First-principles data

- TiZnF6 (Fm-3m), pressurized to 4 GPa: HSE06 calculated smallest direct gap 6.686 eV